Simulation summary

Formula & Space group & System & Functional & Remark & Result \\
\hline
NbC on 9 monolayers of AlN on −0.5%-strained GaN with indium in atomic plane 4 of the channel & - & - & LDA & planes in order from the GaN & sheet density 12.1 10¹²/cm²; least buckling of a nitride plane 0.56 Å; depth of the electron gas 7.65 Å; subband splitting 1.05 eV \\
ordered Ge₀.₇₅Si₀.₂₅O₂ & P2₁/c, no. 14 & gap: HSE06, wavelength: 589, thickness: 500 & r²SCAN & - & calculated Kane energy of the transition across the least direct gap 0.00 eV \\